First-principles data

LaNiIn (space group P-62m, no. 189)
functional: r2SCAN
net spin moment: 0.00 μB per atom

CeFeNi4 (space group Cmmm)
functional: r2SCAN
largest atomic magnetic moment: 2.91 Bohr magnetons
saturation magnetisation μ_0M_s: 0.49 T
unsigned degree of spin polarisation at E_F: 56 %
experiment: CeFeNi4 (P6/mmm): saturation moment per atom 0.503 μB

CrPt6Ge (space group Fm-3m, no. 225)
functional: PBE
net spin moment: 0.38 μB per atom

NaBiGe2O6 (space group R3), compare: mixture
functional: PBEsol
GGA-PBEsol atomic volume: 10.70 Å³ per atom
PBEsol formation enthalpy ΔH_f at 0 K: -1.573 eV atom⁻¹

Ba2PmNbO6 (space group I4/m)
functional: r2SCAN
remark: 4f moments left out
net spin moment: 0.00 μB per atom

CaMnTc2O6 (space group P4_2/nmc, no. 137), transition: Néel
functional: r2SCAN+U linear response
paramagnetic Curie temperature θ_p from linear-response theory: -530 K

KAuS (space group Cmcm, no. 63)
functional: HSEsol
computed energy gap: 2.89 eV

Be5NiN3 (space group P-6m2, no. 187)
functional: r2SCAN
bulk modulus B: 181 GPa

Nb2FeB2 (space group P4/mbm, no. 127)
functional: PBE
volume per atom: 11.4 Å³ per atom

K2Mn4S5 (space group C2/m, no. 12)
functional: r2SCAN
net spin moment: 0.00 μB per atom

ZnCo2S4 (space group Pnma, no. 62)
functional: r2SCAN
density: 4.77 g/cm^3
formation energy with respect to competing phases: 178 meV atom⁻¹
cohesive energy of the solid: 3.70 eV atom⁻¹

K2Au3Tl (space group P6_3/mmc, no. 194)
functional: r2SCAN
formation energy: -0.23 eV atom⁻¹

perovskite CaTiO3 (space group Pnma, no. 62)
functional: r2SCAN
electronic contribution to the dielectric constant from r2SCAN: 5.64
experiment: electronic permittivity 6 (from n squared)

NiSeO4 (space group Cmcm)
functional: r2SCAN
largest atomic magnetic moment: 1.66 Bohr magnetons
saturation magnetisation μ_0M_s: 0.00 T
FM stabilisation energy against the most favourable competing order: -21 meV per magnetic atom

LiMnP (space group Imma)
functional: r2SCAN+rVV10
largest atomic magnetic moment: 3.84 Bohr magnetons
saturation magnetisation μ_0M_s: 0.00 T
FM stabilisation energy against the most favourable competing order: -466 meV per magnetic atom

Ag2F9 (space group P2/m)
functional: PBE
density: 3.34 g/cm^3
formation energy with respect to competing phases: 57 meV atom⁻¹
cohesive energy of the solid: 2.10 eV atom⁻¹
DOS at the Fermi level: 0.88 per eV per atom

IrSi3P3 (space group R3m, no. 160)
functional: r2SCAN
formation energy: -0.42 eV atom⁻¹

Rb2NaYBr6 (space group Fm-3m)
functional: HSE06
computed lowest direct bandgap: 5.39 eV

Ni3Fe3O8 (space group Imm2, no. 44)
functional: r2SCAN+U
volume per atom: 10.3 Å³ per atom

YZn2 (space group Imma, no. 74)
functional: PBE
G-modulus: 40 GPa
Young's modulus E: 99 GPa

Na2ZnCl4 (space group I-4)
functional: r2SCAN+rVV10
formation energy: -1.76 eV atom⁻¹

CuFe3O6 (space group Pc, no. 7)
functional: r2SCAN
largest atomic magnetic moment: 3.68 Bohr magnetons
saturation magnetisation μ_0M_s: 0.00 T
FM stabilisation energy against the most favourable competing order: -238 meV per magnetic atom

NiPt3O6 (space group Cmmm, no. 65)
functional: r2SCAN
density: 11.03 g/cm^3
formation energy with respect to competing phases: 13 meV atom⁻¹
cohesive energy of the solid: 4.61 eV atom⁻¹

Nb3CoB4 (space group Immm, no. 71)
functional: PBE
bulk modulus B: 241 GPa

La3Br7 (space group Im-3m, no. 229)
functional: r2SCAN+U
volume per atom: 31.3 Å³ per atom

BaNbO2N (space group P4mm, no. 99)
functional: r2SCAN+rVV10
volume per atom: 14.4 Å³ per atom

CuFeCl4 (space group P-42c), element: Fe
functional: r2SCAN+U+V (U and V by linear response)
largest magnetic moment on any atom calculated with r2SCAN+U+V: 3.95 Bohr magnetons

Ni, NM calculation
functional: r2SCAN+rVV10
formation energy: 0.12 eV atom⁻¹

PuO2(OH)2 (space group Pc, no. 7)
functional: r2SCAN+rVV10
volume per atom: 12.0 Å³ per atom

KTiCl2F2 (space group Cmmm, no. 65)
functional: r2SCAN+U
largest atomic magnetic moment: 0.71 Bohr magnetons
saturation magnetisation μ_0M_s: 0.00 T
FM stabilisation energy against the most favourable competing order: -4 meV per magnetic atom

EuNiGe (space group Pnma, no. 62)
functional: r2SCAN
largest atomic magnetic moment: 6.73 Bohr magnetons
saturation magnetisation μ_0M_s: 1.29 T
unsigned degree of spin polarisation at E_F: 46 %
FM stabilisation energy against the most favourable competing order: 4 meV per magnetic atom

Lu3ScO6 (space group R-3)
functional: HSE06
optical dielectric constant: 3.67
lowest Γ-point optical vibrational wavenumber: 87 1/cm
maximum zone-center phonon frequency with LO-TO splitting: 661 1/cm